Calculated properties

With GGA-PBEsol, we obtain for the band of the symmetric Ru-O stretch of O bonded to three Ru (mixed with the motion of the slab's own bonds; 4 modes per cell) on Ru(0001), with a quarter layer of O in hcp hollows (2×2) (supercell cross-section 1.0 nm²) (remark: such values missed their lab check in r2SCAN+rVV10) a harmonic wavenumber (intensity-weighted mean) of 529 cm-1.

Calculations on an isolated K⁰–Br⁰ atom pair (most stable electronic state found, E = 0 for the dissociated atoms) with scalar-relativistic MP2 (remark: not checked against measurements) yield an interaction energy (0.4 Å apart) of 2393.8 eV, an interaction energy (0.45 Å apart) of 1730.6 eV, an interaction energy (0.5 Å apart) of 1248.9 eV, an interaction energy (0.6 Å apart) of 704.8 eV, an interaction energy (0.7 Å apart) of 436.8 eV and an interaction energy (0.8 Å apart) of 286.4 eV.

Calculations on the gas-phase dissociative ionization e⁻ + WMe → W⁺ + CH3 + 2 e⁻ with r2SCAN-D4//ωB97X-D3(BJ) (remark: not checked against measurements) yield a thermochemical threshold energy at 0 K of 10.46 eV.

With harmonic transition-state theory on RPBE//rev-vdW-DF2, we obtain for the reaction NbH3Cp2* → NbH3(cyclo[CCHCHCHCH])(Cp)* + H* on Si-terminated NbSi2(10-12) (remark: the barrier may be far too high, as the path may not begin at the reactant's lowest pose) a log10 of the forward rate constant in s⁻¹ (200 °C) of 5.7, a log10 of the forward rate constant in s⁻¹ (300 °C) of 7.0, a log10 of the forward rate constant in s⁻¹ (400 °C) of 7.8, a log10 of the backward rate constant in s⁻¹ (300 °C, per site at unit coverages) of 3.4 and a log10 of the reaction probability per collision from the gas (300 °C) of -9.7.

Calculations on the 24 Ga atoms in a-InGaZnO4 (low density, 4.75 g/cc) (melt-quench model no. 1, without defects) with r2SCAN meta-GGA (remark: not checked against measurements; a learned potential made the glass) yield a standard deviation over atoms of the initial-state Ga 1s shift of 0.27 eV, a lowest initial-state Ga 1s binding-energy shift (relative to their mean) of -0.44 eV and a highest initial-state Ga 1s binding-energy shift (relative to their mean) of 0.57 eV.

With LAK on r2SCAN geometries, we obtain for ZnO (space group P6_3mc) doped with 8.8×10²⁰ cm⁻³ of Ge replacing 2.08% of the Zn atoms (periodically repeated neutral dopants, lattice constants fixed at the undoped r2SCAN values, no SOC) (remark: not checked against measurements) a Fermi level above the conduction band edge (undoped host with as many electrons in jellium) of 1.442 eV.

With PBEsol on rescaled r2SCAN geometries, we obtain for an unsupported 1.09-nm-thick nanosheet with (110) faces, made of Ir (space group Fm-3m) (slab of 8 atomic layers, ordered Cl adlayer (9.5 atoms/nm²) on the top surface, 300 K, transport along [001]) (remark: not checked against measurements; functionals differ widely on its moments; the adsorbed atoms are so close that they probably repel and overlap) a ballistic conductance per width of 15.6 G₀/nm, a ballistic conductance per cross-sectional area of 1.12 ×10¹⁵ S/m², a ratio to the bulk's ballistic conductance per area of 0.543 and a ratio to the bulk's conductivity (at the same constant relaxation time) of 0.252.

Calculations on polar orthorhombic (Pca21) HfO2 with Al on 12.5% of the cation sites and compensating vacancies on 3.12% of the O sites, with the dopants clustered on neighbouring sites (stress-free, Hf28Al4O62 cell, single domain, axis 1 the long one and 3 along the polarization as counted from fluorite) with HSE06 hybrid DFT (remark: not checked against measurements) yield a piezoelectric constant d33 of -2.8 pm/V, a piezoelectric constant d31 of -5.3 pm/V, a piezoelectric constant d32 of -0.2 pm/V, a piezoelectric constant d15 of -4.9 pm/V, a piezoelectric constant d24 of 4.4 pm/V and a piezoelectric constant d33,f of a clamped film (along c) of -3.89 pm/V.